| formula | space group | case | functional | remark | result | experiment |
|---|---|---|---|---|---|---|
| V4MnAl | P4/mmm | - | r2SCAN+rVV10 | - | volume 13 Å³/atom | - |
| Hf$_{3}$PbO$_{7}$ | #11 | - | PBEsol | - | hole mass (harmonic mean over directions) 2.071 m_e | - |
| Al$_{3}$Zr$_{2}$Hf$_{2}$ | #65 | neutral Al-site vacancy (V$_\text{Al}$), 28-atom supercell, elemental reference states | N12 | doubtful: it includes the strain energy of another functional's geometry | formation energy 3.1 eV | - |
| Al$_{4}$Ga$_{2}$As$_{5}$Sb | #146 | Be incorporated on the Al sublattice (Be$_\text{Al}$) (next to 4 As), 1 out of 16 | HSE06 | - | calculated widest gap near the Fermi level 1.451 eV; calculated gap between filled and empty levels 0.000 eV | - |
| PtRh$_{6}$Fe | #123 | Os incorporated on the Fe sublattice (Os$_\text{Fe}$), 1 out of 4 | r²SCAN | doubtful | substitution energy 0.3 eV | - |
| (11$\bar{2}$0)-oriented Cu$_{4}$Ag$_{2}$Ni surface | #160 | film 6.6 angstroms in thickness | HSE06 | doubtful | work function 4.1 eV | - |
| Ga$_{2}$ZnSr | #63 | - | PBEsol | - | formation energy -0.3 eV/atom | - |
| (010)-oriented AlInAu$_{3}$ surface | #11 | film 8.5 angstroms in thickness | PET-OMAD-S (machine-learned potential) | - | surface energy 0.9 J/m2 | - |
| Al$_{2}$ZnSe$_{4}$ | #121 | - | BLYP | - | calculated band gap 2.3 eV | Al2ZnSe4 (I-4): band gap = 3.68 eV (single crystal, 10 K, direct, from A exciton series limit, E\|\|c, excitonic reflection spectra) |
| Zr2TaAu2 | I4/mmm | - | vdW-DF3-opt1 | - | density of states within about 0.4 eV of the Fermi level 0.924 states/eV per atom | - |
| In4Al3P4As3 | P1 | neutral P-on-In antisite (site 4 of 4), 28-atom cell, from the pure elements | SCAN | doubtful: it includes the strain energy of another functional's geometry | formation energy 2.6 eV | - |
| Ca$_{2}$TeCl$_{2}$ | #164 | Br incorporated on the Te sublattice (Br$_\text{Te}$), 1 out of 6 | LDA | doubtful: it includes the strain energy of another functional's geometry | substitution energy 0.3 eV | - |